Simulation summary

PBEsol ΔSCF on r²SCAN+rVV10 geometries gives an I atom (bonded to Si of the surface) of reacted HI (split into I (on Si) and H (on Si)) on clean (010) face of orthorhombic NiSi (Pnma, shortest axis b) (0.89 nm⁻² coverage) (remark: not checked against measurements; the thin slab distorts; the surface is metastable, as it has a lower form; other products may be lower) an I 3d5/2 binding energy shift relative to I bonded to H in gas-phase HI (work function of the adsorbate-free surface added) of -3.58 eV.

GGA-PBEsol predicts that Al [Fm-3m, no. 225] (under isotropic tensile stress) (remark: not checked against measurements) has a theoretical strength in hydrostatic tension at the first true-stress peak of 12.6 GPa and a mean linear engineering strain at peak stress of 14 %.